At the ωB97M-V/SMD//B3LYP-D4 with 12 explicit outer waters and a learned potential's vibrations level, the conversion of singlet octahedral [GaF₃(OH)(H₂O)₂]⁻ to singlet trigonal bipyramidal [GaF₃(OH)(H₂O)]⁻ in aqueous solution (balanced with H2O(l)) (remark: not checked against measurements; unsure by about 10 kJ/mol) shows a standard Gibbs energy change at 25 °C of 11.0 kJ/mol.
According to ωB97M-V/SMD//B3LYP-D4 with no outer waters, the aqueous conversion of [Si(C2HO4)(OH)3(H2O)] (trigonal bipyramidal, singlet, ligand bound by 1 carboxyl O, protonated at carboxyl O) to [Si(C2O4)(OH)2(H2O)2] (octahedral, singlet, ligand bound by 2 carboxyl O) (balanced by liquid water; ligand, in any protonation state: oxalate) (remark: not checked against measurements) has a standard Gibbs energy change at 25 °C of 12.8 kJ/mol.
According to ωB97M-V/SMD//B3LYP-D4 with no outer waters, the aqueous conversion of [RuF2(OH)2(H2O)2]⁻ (octahedral, doublet) to [RuF2(OH)2]⁻ (square planar, quartet) (balanced with H2O(l)) (remark: not checked against measurements) has a standard Gibbs energy change at 25 °C of 4.4 kJ/mol.
According to ωB97M-V/SMD//B3LYP-D4 with 12 explicit outer waters and a learned potential's vibrations, the aqueous conversion of [Sb(OH)(H2O)4]²⁺ (square pyramidal, singlet) to [Sb(OH)(H2O)5]²⁺ (pentagonal pyramidal, singlet) (balanced with H2O(l)) (remark: not checked against measurements; unsure by about 10 kJ/mol) has a standard Gibbs energy change at 25 °C of 12.0 kJ/mol.
According to LC-ωPBE-D3(BJ)/SMD//B3LYP-D4 with no outer waters, the aqueous conversion of [TaCl2(OH)3(H2O)] (octahedral, singlet) to [TaOCl2(OH)(H2O)2] (octahedral, singlet) (balanced by liquid water) (remark: not checked against measurements) has a standard Gibbs energy change at 25 °C of 11.5 kJ/mol.
According to r²SCAN-D4/SMD//B3LYP-D4 with no outer waters, the aqueous conversion of [Fe(C2H4NO2)2(H2O)2]⁺ (octahedral, sextet, ligand bound by 2 amine N and 2 carboxyl O) to [Fe(C2H4NO2)(C2H5NO2)(OH)(H2O)2]⁺ (octahedral, sextet, ligand bound by 1 amine N and 2 carboxyl O, protonated at amine N) (balanced by liquid water; ligand, in any protonation state: glycinate) (remark: not checked against measurements) has a standard Gibbs energy change at 25 °C of 2.6 kJ/mol.
At the r²SCAN-D4/SMD//B3LYP-D4 with no outer waters level, the aqueous conversion of C4H3O4⁻ (singlet, protonated at carboxyl O) to C4H3O4⁻ (singlet, closed by a hydrogen bond from an acidic OH to another of its oxygens, protonated at carboxyl O) (ligand, in any protonation state: maleate) (remark: not checked against measurements) shows a standard Gibbs energy change at 25 °C of -27.4 kJ/mol.
According to ωB97M-V/SMD//B3LYP-D4 with no outer waters, the aqueous conversion of [Sr(C4H4O6)(H2O)7] (capped square antiprismatic, singlet, ligand bound by 2 carboxyl O, protonated at alcohol O ×2) to [Sr(C4H4O6)(H2O)5] (dodecahedral, singlet, ligand bound by 2 alcohol OH and 1 carboxyl O, protonated at coordinated alcohol O ×2) (balanced by liquid water; ligand, in any protonation state: L-tartrate) (remark: not checked against measurements) has a standard Gibbs energy change at 25 °C of -17.5 kJ/mol.
At the PBE0-D3(BJ)/SMD//B3LYP-D4 with no outer waters level, the aqueous conversion of [Cd(NO3)2(H2O)4] (pentagonal bipyramidal, singlet, ligand bound by 3 O) to [Cd(NO3)2(H2O)2] (octahedral, singlet, ligand bound by 4 O) (balanced by liquid water; ligand, in any protonation state: nitrate) (remark: not checked against measurements) shows a standard Gibbs energy change at 25 °C of 5.0 kJ/mol.
According to PBE0-D3(BJ)/SMD//B3LYP-D4 with no outer waters, the aqueous conversion of [Zr(OH)2(H2O)6]²⁺ (dodecahedral, singlet) to [Zr(OH)2(H2O)5]²⁺ (pentagonal bipyramidal, singlet) (balanced by liquid water) (remark: not checked against measurements) has a standard Gibbs energy change at 25 °C of -12.3 kJ/mol.
According to PBE0-D3(BJ)/SMD//B3LYP-D4 with no outer waters, the aqueous conversion of [Co(OH)2(H2O)4]⁺ (octahedral, singlet) to [Co(OH)2(H2O)4]⁺ (octahedral, quintet) (remark: not checked against measurements) has a standard Gibbs energy change at 25 °C of -29.4 kJ/mol.
At the ωB97M-V/SMD//B3LYP-D4 with 12 explicit outer waters and a learned potential's vibrations level, the aqueous conversion of [Cu(HSO4)(H2O)3] (tetrahedral, singlet, ligand bound by 1 sulfuryl O, protonated at sulfuryl O) to [Cu(HSO4)(H2O)2] (T-shaped, singlet, ligand bound by 1 sulfuryl O, protonated at sulfuryl O) (balanced by liquid water; ligand, in any protonation state: sulfate) (remark: not checked against measurements; unsure by about 10 kJ/mol; a species often fell apart among outer waters) shows a standard Gibbs energy change at 25 °C of 11.0 kJ/mol.